Computed values

Formula & Space group & Case & Method & Remark & Result \\
\hline
CsKO8BrCl & R3m & - & PBEsol & - & 50th-percentile optical transition energy 10.58 eV \\
Li6PO5I & F-43m & - & PBEsol & - & 50th-percentile optical transition energy 8.795 eV \\
POCl$_{3}$ & Pmn2$_{1}$, no. 31 & at 3 gigapascals & rev-vdW-DF2 & - & 50th-percentile optical transition energy 9.528 eV \\
MgInCl5 & Immm & - & MS0 & - & 50th-percentile optical transition energy 9.507 eV \\
Xe & Fm-3m & - & rVV10 & - & 50th-percentile optical transition energy 9.491 eV; ΔE vs. BCC -10.65 meV atom⁻¹ \\
CoCl3 & R-3 & - & G0W0+BSE & - & 50th-percentile optical transition energy 7.995 eV \\
Ge$_{2}$Bi$_{2}$S$_{5}$ & P$\bar{3}$m1, no. 164 & (0001) biaxial strain, ε = +1.2% & rev-vdW-DF2 & - & 50th-percentile optical transition energy 2.624 eV; energy difference ΔE with respect to the unstrained lattice 1.980 meV atom⁻¹; mean biaxial stress (tension positive) 1.213 GPa \\
Hg$_{2}$Be$_{2}$S$_{3}$Te & Cm, no. 8 & - & r2SCAN & - & 50th-percentile optical transition energy 5.301 eV \\
Zn$_{3}$Al$_{2}$S$_{5}$Se & R3, no. 146 & (0001) biaxial strain, ε = +3% & r2SCAN & - & 50th-percentile optical transition energy 6.798 eV; energy difference ΔE with respect to the unstrained lattice 11.23 meV atom⁻¹; mean biaxial stress (tension positive) 2.821 GPa \\
MgCdTe$_{2}$ & Amm2, no. 38 & +1% strain applied along the [010] axis & SOGGA & - & 50th-percentile optical transition energy 4.407 eV; energy difference ΔE with respect to the unstrained lattice 0.198 meV atom⁻¹; σ (uniaxial, tension positive) 0.234 GPa \\
Al3AsS3 & Cm & - & G0W0+BSE & - & 50th-percentile optical transition energy 6.248 eV \\
Zr$_{2}$N$_{2}$Te & Immm, no. 71 & +3% biaxial strain parallel to (001), zero out-of-plane strain & SOGGA11 & - & 50th-percentile optical transition energy 3.748 eV; energy difference ΔE with respect to the unstrained lattice 27.41 meV atom⁻¹; mean biaxial stress (tension positive) 7.375 GPa \\
chalcopyrite magnesium silicon arsenide & I$\bar{4}$2d, no. 122 & (100) biaxial strain, ε = -3% & r2SCAN & - & 50th-percentile optical transition energy 4.614 eV; energy difference ΔE with respect to the unstrained lattice 13.88 meV atom⁻¹; mean biaxial stress (tension positive) -3.257 GPa \\
cubic antiperovskite Ca$_{3}$GeO & - & - & LAK & - & 50th-percentile optical transition energy 2.410 eV \\
PbSnMgTe$_{3}$ & C2/m, no. 12 & C2 configuration, 57% heteroatomic pairs & r2SCAN & doubtful: a label or description may not fit the structure that was computed & 50th-percentile optical transition energy 2.543 eV; energy per atom referenced to the Imm2 atomic arrangement -6.199 meV atom⁻¹ \\
Na3SF & Pm-3m & - & PBEsol & - & 50th-percentile optical transition energy 6.296 eV \\
tin monotelluride & P6$_{3}$/mmc, no. 194 & from an initial WZ structure & r2SCAN & - & 50th-percentile optical transition energy 1.684 eV; energy per atom referenced to the NiAs-type structure 88.86 meV atom⁻¹ \\
Li3N & Pm-3m & - & WC & - & 50th-percentile optical transition energy 3.278 eV \\
Ba2MgSeO6 & Fm-3m & - & TASK & - & 50th-percentile optical transition energy 11.38 eV \\
Zn$_{2}$Cd$_{2}$S$_{2}$SeTe & Ama2, no. 40 & - & PBEsol & - & 50th-percentile optical transition energy 4.859 eV; energy per atom referenced to the C2 atomic arrangement 17.21 meV atom⁻¹ \\
SiSSe & P2$_{1}$/c, no. 14 & +2% strain applied along the [001] axis & rev-vdW-DF2 & - & 50th-percentile optical transition energy 5.911 eV; energy difference ΔE with respect to the unstrained lattice 1.460 meV atom⁻¹; σ (uniaxial, tension positive) 1.014 GPa \\
Sr$_{2}$SH$_{2}$ & P$\bar{3}$m1, no. 164 & +2.25% [1$\bar{1}$00]/[0001] shear strain & PBEsol & - & 50th-percentile optical transition energy 6.349 eV; energy difference ΔE with respect to the unstrained lattice 1.026 meV atom⁻¹; shear stress 0.722 GPa \\
Ruddlesden-Popper Ba$_{2}$ZrO$_{4}$ & - & uniaxial strain ∥ [001]: +3%, transverse dimensions constant & WC & - & 50th-percentile optical transition energy 7.766 eV \\
Pb$_{3}$CdSe$_{4}$ & Amm2, no. 38 & at 1 gigapascals & TASK & - & 50th-percentile optical transition energy 3.945 eV \\
Ag2Li2TiS4 & I-42m & -1% uniaxial strain along [001] & PBEsol & - & 50th-percentile optical transition energy 4.014 eV; energy difference ΔE with respect to the unstrained lattice 0.221 meV atom⁻¹; σ (uniaxial, tension positive) -0.310 GPa \\
SeOCl$_{2}$ & P2$_{1}$/m, no. 11 & at 0.5 gigapascals & rev-vdW-DF2 & - & 50th-percentile optical transition energy 4.691 eV \\
SrCaSb4O8 & Cm & - & rev-vdW-DF2 & - & 50th-percentile optical transition energy 6.177 eV \\
Li$_{2}$TlAsS$_{4}$ & I$\bar{4}$2m, no. 121 & (100) biaxial strain, ε = +0.5% & r2SCAN & - & 50th-percentile optical transition energy 5.905 eV; energy difference ΔE with respect to the unstrained lattice 0.206 meV atom⁻¹; mean biaxial stress (tension positive) 0.231 GPa \\
Cs$_{2}$MgCdAg$_{2}$S$_{4}$ & C222, no. 21 & - & PBEsol & - & 50th-percentile optical transition energy 5.577 eV \\
In3AsS3 & Cm & - & G0W0+BSE & - & 50th-percentile optical transition energy 4.675 eV \\
Ir$_{8}$Te$_{5}$S$_{7}$ & P1, no. 1 & (001) biaxial strain, ε = +2.4% & M11-L & - & 50th-percentile optical transition energy 3.502 eV \\
As$_{2}$SSe$_{2}$ & C2/m, no. 12 & at 2 gigapascals & r²SCAN+D3(BJ) & - & 50th-percentile optical transition energy 2.835 eV \\